First-principles data

[PET-OMat-S+D3(BJ) (machine-learned potential)] ordered Cs0.75Li0.25Ge (space group Pnma): lowest optical phonon frequency at Γ (imaginary shown as negative) = 13.23 1/cm
[PET-OMat-S (machine-learned potential)] TiWRh4 (space group F-43m): lowest optical phonon frequency at Γ (imaginary shown as negative) = -130.8 1/cm